Relaxed structures from a DFT study of Cu on Ga's site at the P core of the Lomer edge dislocation in GaP (F-43m)

They can include metastable forms and reference structures, such as a clean host or a free molecule. Learned potentials proposed many of the starting structures, and made any amorphous part.

The defect in the dipole's cell (CuGa279P280, charge -1, net moment 1 μB), relaxed in r2SCAN:
560
Lattice="19.1433 -19.3605 -1.9294 19.1434 19.3605 1.9258 0 0 15.4207" pbc="T T T"
Ga 19.17 -17.301 -0.003
P 17.37 -15.868 -0.003
P 21.19 -15.921 -0.002
Ga 19.662 -11.772 -0.003
Ga 23.497 -11.804 -0.003
Ga 15.914 -11.67 -0.001
Ga 12.142 -11.572 0.04
P 25.495 -10.454 -0.003
P 21.598 -10.386 -0.004
P 10.207 -10.297 0.009
P 14.066 -10.285 0.004
P 17.827 -10.336 -0.004
Ga 8.296 -6.429 0.005
Ga 12.118 -6.429 0.001
Ga 15.87 -6.319 -0.001
Ga 19.594 -6.222 -0.003
Ga 23.454 -6.203 -0.002
Ga 27.382 -6.119 -0.002
Ga 31.32 -6.119 -0.002
P 10.207 -5.17 0
P 6.462 -5.033 0.004
P 13.952 -5.033 -0.004
P 17.655 -4.846 -0.003
P 21.47 -4.826 -0.002
P 25.358 -4.763 0
P 33.344 -4.764 0
P 29.351 -4.648 -0.001
Ga 8.996 -1.195 0
Ga 11.418 -1.196 -0.001
Ga 5.325 -0.796 0.001
Ga 15.089 -0.796 -0.003
Ga 1.469 -0.717 0
Ga 18.946 -0.717 -0.003
Ga 22.835 -0.667 -0.003
Ga 35.867 -0.667 -0.004
Ga 26.798 -0.552 0.001
Ga 31.904 -0.553 0
P 18.79 -18.647 1.926
Ga 21.409 -14.554 1.925
Ga 17.605 -14.51 1.925
P 23.416 -13.201 1.925
P 19.562 -13.14 1.925
P 15.876 -12.99 1.926
Ga 10.207 -8.998 1.926
Ga 14.064 -8.988 1.925
Ga 17.826 -8.999 1.925
Ga 21.602 -8.996 1.925
Ga 25.487 -9.021 1.925
Ga 29.351 -9.029 1.925
P 8.277 -7.722 1.928
P 12.137 -7.722 1.925
P 15.943 -7.636 1.925
P 19.692 -7.591 1.925
P 23.533 -7.609 1.925
P 27.419 -7.559 1.925
Ga 10.207 -3.89 1.927
Ga 6.578 -3.724 1.931
Ga 13.837 -3.724 1.922
Ga 17.465 -3.487 1.924
Ga 21.289 -3.45 1.925
Ga 25.232 -3.358 1.927
Ga 33.47 -3.358 1.927
Ga 29.351 -3.207 1.926
P 8.451 -2.434 1.927
P 11.962 -2.435 1.926
P 4.92 -2.134 1.929
P 15.494 -2.134 1.924
P 19.283 -2.067 1.925
P 23.145 -2.029 1.926
P 35.556 -2.029 1.925
P 27.157 -1.909 1.929
P 31.545 -1.91 1.929
Ga 7.859 1.828 1.927
Ga 12.555 1.828 1.926
Ga 3.888 2.01 1.927
Ga 16.527 2.01 1.925
Ga 20.388 2.059 1.924
Ga 24.182 2.124 1.923
Ga 34.521 2.124 1.921
Ga 27.732 2.659 1.929
Ga 30.971 2.657 1.929
P 10.207 2.983 1.926
P 5.993 3.328 1.927
P 14.422 3.328 1.926
P 18.369 3.439 1.926
P 22.189 3.492 1.926
P 25.745 3.784 1.928
P 32.957 3.783 1.926
Ga 8.27 7.417 1.926
Ga 12.145 7.417 1.926
Ga 16.061 7.556 1.926
Ga 19.897 7.588 1.926
Ga 23.644 7.691 1.927
P 10.207 8.885 1.927
P 14.063 8.906 1.926
P 17.96 8.973 1.926
P 21.731 9.025 1.925
P 25.491 9.076 1.932
Ga 23.688 13.042 1.929
Ga 19.963 13.138 1.927
Ga 16.104 13.157 1.928
P 18.088 14.534 1.927
P 21.902 14.515 1.927
P 29.353 4.226 1.971
Ga 27.416 7.79 1.967
Ga 12.141 -11.572 3.813
P 10.207 -10.297 3.844
P 14.066 -10.285 3.846
Ga 12.118 -6.429 3.848
Ga 15.87 -6.319 3.85
P 13.952 -5.033 3.849
Ga 19.171 -17.302 3.854
P 17.37 -15.868 3.853
P 21.19 -15.922 3.853
Ga 19.661 -11.772 3.853
Ga 23.497 -11.804 3.853
Ga 15.914 -11.67 3.852
P 25.495 -10.454 3.853
P 21.598 -10.387 3.852
P 17.827 -10.336 3.854
Ga 8.296 -6.429 3.852
Ga 19.594 -6.222 3.852
Ga 23.454 -6.202 3.852
Ga 27.382 -6.118 3.852
Ga 31.32 -6.118 3.852
P 10.207 -5.17 3.853
P 6.462 -5.033 3.857
P 17.655 -4.846 3.851
P 21.47 -4.826 3.852
P 25.358 -4.762 3.852
P 33.343 -4.763 3.852
P 29.351 -4.647 3.852
Ga 8.996 -1.195 3.854
Ga 11.418 -1.196 3.854
Ga 5.325 -0.796 3.856
Ga 15.089 -0.796 3.852
Ga 1.468 -0.715 3.856
Ga 18.946 -0.715 3.852
Ga 22.837 -0.662 3.853
Ga 35.865 -0.662 3.852
Ga 26.804 -0.533 3.852
Ga 31.898 -0.533 3.852
P 7.427 0.511 3.855
P 12.987 0.511 3.853
P 3.522 0.663 3.856
P 16.892 0.663 3.853
P 20.768 0.713 3.853
P 24.658 0.792 3.853
P 34.045 0.792 3.851
P 28.231 1.346 3.853
P 30.472 1.346 3.853
Ga 10.207 4.45 3.854
Ga 6.157 4.713 3.854
Ga 14.258 4.712 3.854
Ga 18.149 4.806 3.854
Ga 21.954 4.851 3.854
Ga 25.622 5.114 3.854
Ga 33.081 5.111 3.852
Cu 29.35 5.387 3.852
P 8.251 5.97 3.854
P 12.164 5.97 3.854
P 16.142 6.159 3.854
P 19.996 6.22 3.854
P 23.681 6.371 3.854
P 27.438 6.471 3.854
P 31.264 6.466 3.852
Ga 14.071 10.339 3.854
Ga 17.957 10.363 3.854
Ga 21.732 10.362 3.854
Ga 25.493 10.373 3.854
P 23.614 11.725 3.854
P 12.139 11.802 3.855
P 16.025 11.751 3.855
P 19.866 11.77 3.854
Ga 18.269 15.911 3.854
Ga 22.093 15.873 3.855
P 20.274 17.293 3.854
P 29.353 4.227 5.734
Ga 27.415 7.791 5.74
P 18.79 -18.65 5.782
Ga 21.399 -14.554 5.78
Ga 17.584 -14.507 5.779
P 23.41 -13.202 5.78
P 19.547 -13.14 5.78
P 15.841 -12.993 5.782
Ga 10.207 -8.995 5.762
Ga 14.063 -8.986 5.769
Ga 17.826 -8.998 5.78
Ga 21.602 -8.996 5.78
Ga 25.487 -9.021 5.78
Ga 29.351 -9.029 5.78
P 8.277 -7.72 5.778
P 12.137 -7.72 5.775
P 15.943 -7.635 5.776
P 19.692 -7.59 5.78
P 23.533 -7.609 5.779
P 27.419 -7.558 5.779
Ga 10.207 -3.89 5.779
Ga 6.578 -3.724 5.784
Ga 13.836 -3.724 5.776
Ga 17.465 -3.487 5.778
Ga 21.289 -3.45 5.779
Ga 25.232 -3.358 5.778
Ga 33.47 -3.358 5.778
Ga 29.351 -3.207 5.779
P 8.452 -2.435 5.782
P 11.962 -2.435 5.781
P 4.92 -2.134 5.784
P 15.494 -2.134 5.779
P 19.283 -2.067 5.78
P 23.146 -2.029 5.779
P 35.556 -2.029 5.779
P 27.157 -1.909 5.775
P 31.545 -1.91 5.775
Ga 7.859 1.827 5.783
Ga 12.555 1.827 5.782
Ga 3.888 2.009 5.784
Ga 16.527 2.009 5.781
Ga 20.388 2.059 5.782
Ga 24.182 2.124 5.783
Ga 34.521 2.123 5.782
Ga 27.732 2.66 5.776
Ga 30.97 2.658 5.779
P 10.207 2.982 5.782
P 5.993 3.328 5.782
P 14.422 3.328 5.782
P 18.369 3.439 5.781
P 22.189 3.492 5.781
P 25.745 3.784 5.779
P 32.957 3.782 5.778
Ga 8.27 7.417 5.782
Ga 12.145 7.417 5.782
Ga 16.061 7.556 5.782
Ga 19.897 7.588 5.781
Ga 23.644 7.691 5.78
P 10.207 8.885 5.782
P 14.063 8.906 5.782
P 17.96 8.973 5.782
P 21.731 9.025 5.783
P 25.491 9.077 5.776
Ga 23.688 13.042 5.78
Ga 19.963 13.138 5.782
Ga 16.104 13.158 5.782
P 18.088 14.534 5.782
P 21.902 14.515 5.782
Ga 19.168 -17.302 7.708
P 17.366 -15.868 7.708
P 21.186 -15.922 7.708
Ga 19.658 -11.772 7.708
Ga 23.495 -11.804 7.707
Ga 15.91 -11.671 7.708
Ga 12.148 -11.512 7.704
P 25.494 -10.455 7.707
P 21.596 -10.387 7.707
P 10.207 -10.259 7.708
P 14.079 -10.262 7.707
P 17.824 -10.337 7.708
Ga 8.297 -6.429 7.705
Ga 12.117 -6.429 7.702
Ga 15.869 -6.319 7.703
Ga 19.594 -6.221 7.707
Ga 23.454 -6.202 7.706
Ga 27.381 -6.118 7.707
Ga 31.32 -6.119 7.707
P 10.207 -5.17 7.707
P 6.462 -5.033 7.711
P 13.952 -5.033 7.703
P 17.655 -4.846 7.705
P 21.47 -4.826 7.707
P 25.358 -4.763 7.705
P 33.343 -4.763 7.705
P 29.351 -4.648 7.705
Ga 8.996 -1.197 7.71
Ga 11.418 -1.197 7.709
Ga 5.325 -0.798 7.712
Ga 15.088 -0.797 7.708
Ga 1.469 -0.717 7.711
Ga 18.945 -0.717 7.708
Ga 22.835 -0.667 7.708
Ga 35.867 -0.667 7.708
Ga 26.798 -0.552 7.704
Ga 31.905 -0.553 7.704
P 7.427 0.51 7.711
P 12.987 0.509 7.708
P 3.522 0.661 7.711
P 16.892 0.661 7.708
P 20.768 0.71 7.709
P 24.657 0.786 7.709
P 34.045 0.786 7.708
P 28.231 1.323 7.693
P 30.471 1.322 7.694
Ga 10.207 4.45 7.709
Ga 6.153 4.713 7.71
Ga 14.262 4.712 7.709
Ga 18.16 4.807 7.708
Ga 21.975 4.853 7.708
Ga 25.661 5.099 7.706
Ga 33.041 5.099 7.704
Ga 29.35 5.34 7.708
P 8.249 5.97 7.71
P 12.166 5.97 7.709
P 16.148 6.158 7.709
P 20.011 6.22 7.709
P 23.717 6.368 7.71
P 27.423 6.569 7.711
P 31.278 6.569 7.71
Ga 14.071 10.339 7.709
Ga 17.957 10.364 7.709
Ga 21.732 10.363 7.709
Ga 25.494 10.376 7.699
P 23.614 11.726 7.706
P 12.139 11.802 7.709
P 16.025 11.751 7.709
P 19.865 11.771 7.71
Ga 18.269 15.911 7.709
Ga 22.093 15.873 7.709
P 20.274 17.293 7.709
P 18.789 -18.649 9.636
Ga 21.397 -14.554 9.635
Ga 17.582 -14.508 9.636
P 23.408 -13.202 9.635
P 19.545 -13.14 9.635
P 15.837 -12.994 9.636
Ga 10.207 -8.973 9.637
Ga 14.069 -8.972 9.635
Ga 17.826 -8.998 9.635
Ga 21.602 -8.996 9.635
Ga 25.487 -9.021 9.635
Ga 29.351 -9.03 9.635
P 8.273 -7.71 9.639
P 12.141 -7.71 9.635
P 15.948 -7.628 9.635
P 19.692 -7.59 9.635
P 23.533 -7.609 9.634
P 27.418 -7.559 9.634
Ga 10.207 -3.893 9.637
Ga 6.579 -3.727 9.641
Ga 13.835 -3.728 9.633
Ga 17.463 -3.49 9.635
Ga 21.287 -3.451 9.635
Ga 25.229 -3.364 9.633
Ga 33.473 -3.365 9.633
Ga 29.351 -3.215 9.634
P 8.452 -2.437 9.637
P 11.962 -2.437 9.637
P 4.921 -2.137 9.639
P 15.493 -2.136 9.635
P 19.282 -2.07 9.636
P 23.144 -2.032 9.635
P 35.557 -2.032 9.635
P 27.156 -1.919 9.631
P 31.547 -1.92 9.631
Ga 7.858 1.827 9.637
Ga 12.556 1.827 9.636
Ga 3.886 2.009 9.638
Ga 16.529 2.009 9.636
Ga 20.39 2.058 9.636
Ga 24.179 2.121 9.636
Ga 34.523 2.122 9.634
Ga 27.703 2.579 9.633
Ga 30.999 2.579 9.634
P 10.207 2.982 9.637
P 5.991 3.328 9.637
P 14.423 3.328 9.637
P 18.372 3.439 9.636
P 22.192 3.492 9.636
P 25.758 3.774 9.635
P 32.944 3.774 9.634
P 29.351 4.124 9.649
Ga 8.269 7.417 9.637
Ga 12.145 7.417 9.637
Ga 16.063 7.556 9.637
Ga 19.9 7.588 9.636
Ga 23.648 7.69 9.636
Ga 27.41 7.849 9.631
P 10.207 8.884 9.637
P 14.064 8.906 9.637
P 17.962 8.973 9.637
P 21.734 9.024 9.637
P 25.479 9.098 9.636
Ga 23.688 13.043 9.634
Ga 19.963 13.139 9.637
Ga 16.104 13.157 9.636
P 18.088 14.535 9.636
P 21.902 14.515 9.636
Ga 19.168 -17.302 11.564
P 17.367 -15.868 11.563
P 21.186 -15.922 11.563
Ga 19.659 -11.772 11.563
Ga 23.495 -11.804 11.562
Ga 15.91 -11.671 11.564
Ga 12.147 -11.512 11.569
P 25.494 -10.454 11.562
P 21.596 -10.387 11.562
P 10.207 -10.259 11.565
P 14.079 -10.262 11.563
P 17.824 -10.337 11.562
Ga 8.297 -6.429 11.572
Ga 12.117 -6.429 11.568
Ga 15.869 -6.319 11.566
Ga 19.594 -6.222 11.562
Ga 23.454 -6.203 11.562
Ga 27.381 -6.12 11.562
Ga 31.321 -6.12 11.562
P 10.207 -5.17 11.567
P 6.462 -5.034 11.571
P 13.952 -5.034 11.563
P 17.655 -4.846 11.564
P 21.469 -4.827 11.563
P 25.358 -4.764 11.562
P 33.344 -4.765 11.563
P 29.351 -4.65 11.563
Ga 8.996 -1.197 11.565
Ga 11.418 -1.197 11.564
Ga 5.325 -0.797 11.566
Ga 15.089 -0.797 11.562
Ga 1.469 -0.717 11.566
Ga 18.946 -0.717 11.563
Ga 22.834 -0.667 11.563
Ga 35.868 -0.668 11.562
Ga 26.789 -0.57 11.563
Ga 31.913 -0.57 11.562
P 7.426 0.51 11.565
P 12.987 0.51 11.563
P 3.522 0.662 11.566
P 16.892 0.662 11.563
P 20.769 0.711 11.563
P 24.658 0.786 11.564
P 34.044 0.786 11.562
P 28.23 1.297 11.563
P 30.471 1.297 11.563
Ga 10.207 4.45 11.564
Ga 6.152 4.713 11.565
Ga 14.263 4.713 11.564
Ga 18.161 4.807 11.564
Ga 21.976 4.852 11.564
Ga 25.662 5.092 11.564
Ga 33.04 5.093 11.562
Ga 29.351 5.373 11.563
P 8.248 5.97 11.565
P 12.166 5.97 11.564
P 16.15 6.158 11.564
P 20.013 6.22 11.564
P 23.721 6.366 11.564
P 27.416 6.576 11.564
P 31.286 6.576 11.562
Ga 14.072 10.339 11.564
Ga 17.957 10.364 11.564
Ga 21.732 10.363 11.564
Ga 25.489 10.388 11.564
P 23.609 11.733 11.565
P 12.14 11.802 11.564
P 16.025 11.751 11.564
P 19.865 11.77 11.564
Ga 18.271 15.909 11.565
Ga 22.094 15.871 11.565
P 20.276 17.291 11.564
P 18.79 -18.649 13.491
Ga 21.399 -14.554 13.491
Ga 17.584 -14.507 13.492
P 23.41 -13.202 13.49
P 19.547 -13.14 13.49
P 15.841 -12.993 13.49
Ga 10.207 -8.996 13.512
Ga 14.063 -8.986 13.501
Ga 17.826 -8.998 13.491
Ga 21.602 -8.996 13.49
Ga 25.487 -9.021 13.49
Ga 29.351 -9.029 13.49
P 8.277 -7.721 13.499
P 12.137 -7.72 13.496
P 15.943 -7.636 13.494
P 19.692 -7.59 13.49
P 23.534 -7.608 13.49
P 27.419 -7.559 13.491
Ga 10.207 -3.891 13.494
Ga 6.578 -3.725 13.498
Ga 13.836 -3.725 13.49
Ga 17.464 -3.488 13.491
Ga 21.287 -3.452 13.49
Ga 25.229 -3.364 13.492
Ga 33.473 -3.365 13.492
Ga 29.351 -3.215 13.491
P 8.452 -2.435 13.493
P 11.962 -2.435 13.492
P 4.92 -2.135 13.495
P 15.494 -2.135 13.49
P 19.283 -2.068 13.491
P 23.144 -2.032 13.49
P 35.557 -2.032 13.49
P 27.156 -1.919 13.494
P 31.546 -1.919 13.494
Ga 7.858 1.828 13.492
Ga 12.556 1.828 13.491
Ga 3.886 2.009 13.493
Ga 16.529 2.009 13.491
Ga 20.39 2.058 13.491
Ga 24.179 2.121 13.492
Ga 34.523 2.122 13.49
Ga 27.703 2.579 13.493
Ga 30.999 2.579 13.492
P 10.207 2.982 13.492
P 5.991 3.328 13.492
P 14.423 3.328 13.492
P 18.372 3.439 13.491
P 22.192 3.492 13.492
P 25.758 3.774 13.492
P 32.944 3.774 13.491
P 29.351 4.124 13.477
Ga 8.269 7.417 13.492
Ga 12.145 7.417 13.492
Ga 16.063 7.556 13.492
Ga 19.9 7.589 13.492
Ga 23.648 7.69 13.492
Ga 27.41 7.849 13.496
P 10.207 8.885 13.492
P 14.064 8.906 13.492
P 17.962 8.973 13.492
P 21.734 9.024 13.491
P 25.479 9.098 13.492
Ga 23.688 13.042 13.496
Ga 19.964 13.138 13.492
Ga 16.105 13.156 13.492
P 18.088 14.533 13.492
P 21.902 14.514 13.494
P 7.426 0.511 15.421
P 12.987 0.511 15.419
P 3.522 0.662 15.421
P 16.892 0.662 15.418
P 20.768 0.711 15.418
P 24.657 0.786 15.418
P 34.045 0.786 15.416
P 28.231 1.324 15.433
P 30.472 1.323 15.432
Ga 10.207 4.45 15.419
Ga 6.153 4.713 15.42
Ga 14.262 4.712 15.419
Ga 18.16 4.807 15.419
Ga 21.975 4.853 15.42
Ga 25.661 5.099 15.422
Ga 33.041 5.099 15.42
Ga 29.351 5.339 15.418
P 8.249 5.97 15.42
P 12.166 5.97 15.419
P 16.148 6.158 15.419
P 20.011 6.22 15.419
P 23.717 6.368 15.418
P 27.424 6.569 15.416
P 31.278 6.569 15.414
Ga 14.071 10.339 15.42
Ga 17.956 10.364 15.42
Ga 21.732 10.363 15.419
Ga 25.494 10.375 15.43
P 23.614 11.726 15.424
P 12.14 11.802 15.42
P 16.025 11.751 15.42
P 19.865 11.77 15.419
Ga 18.271 15.909 15.419
Ga 22.093 15.872 15.421
P 20.275 17.292 15.419
